Simulation summary

zinc-blende-type BeO alloyed with Zn at a cation fraction of 16.7% (cell and ions relaxed to zero stress, single Be<sub>40</sub>Zn<sub>8</sub>O<sub>48</sub> SQS cell) was studied in r²SCAN+rVV10 (remark: not checked against measurements), where its total energy relative to the wurtzite structure equals 7.8 meV per formula unit.
(Ga, Gd)-codoped AlN in the rocksalt structure (12.5% and 12.5% of cation sites, respectively) (cell and ions relaxed to zero stress, single Al<sub>36</sub>Ga<sub>6</sub>Gd<sub>6</sub>N<sub>48</sub> SQS cell) was studied in r2SCAN meta-GGA (remark: the same calculation in r2SCAN+rVV10 missed its lab check), where its total energy relative to the wurtzite structure equals 485.7 meV per formula unit.
sphalerite-type AlN with Li and Hf occupying 12.5% and 25% of the cation sublattice, respectively (cell and ions relaxed to zero stress, single Al<sub>30</sub>Hf<sub>12</sub>Li<sub>6</sub>N<sub>48</sub> SQS cell) was studied in DFT-LDA (remark: not checked against measurements), where its total energy relative to the wurtzite structure equals 153.7 meV per formula unit.
beryllium and hafnium co-doped AlN, hexagonal BN-like polymorph with planarity enforced, 8.33% and 8.33% of cation sites respectively (cell and ions relaxed to zero stress, single Al<sub>40</sub>Be<sub>4</sub>Hf<sub>4</sub>N<sub>48</sub> SQS cell) was studied in r2SCAN meta-GGA (remark: not checked against measurements), where its total energy relative to the wurtzite structure equals 183.3 meV per formula unit.